First-principles data

PBEsol predicts that Ti<sub>7</sub>CoSi<sub>8</sub> (space group Pm) has a mean bond length between the Co site and its 6 nearest neighbours of 2.428 Å.

PBE+D3(BJ) gives a two-dimensional structure of ZnAl<sub>2</sub>Te<sub>4</sub> (remark: doubtful) a work function of 3.48 eV.

PBEsol predicts that MoSi2-type AlAu<sub>2</sub> has a density of states within about 0.2 eV of the Fermi energy of 0.235 states/eV per atom and a ⟨v<sub>F</sub>⟩ of 11.61 10⁵ m/s.

PBEsol predicts that Hf<sub>4</sub>Si<sub>3</sub>Ge (space group P2/m) has a density of states within about 0.2 eV of the Fermi energy of 0.441 states/eV per atom.

mBJ predicts that Rb<sub>2</sub>InGaSe<sub>4</sub> (space group I-42m) has a directional harmonic mean hole mass ⟨1/m<sub>h</sub>*⟩⁻¹ of 0.839 m0.

rev-vdW-DF2 predicts that PbSi<sub>3</sub>C<sub>3</sub>Sn (space group P3m1) (remark: doubtful) has a density of states within about 0.4 eV of the Fermi energy of 0.205 states/eV per atom.

HSEsol predicts that a sheet of VS2 (on the lattice of MoS2) has a VBM depth below vacuum of 6.69 eV.

r²SCAN predicts that SnZnSe<sub>2</sub> (space group R-3m) has a density of states within about 0.2 eV of the Fermi energy of 0.104 states/eV per atom.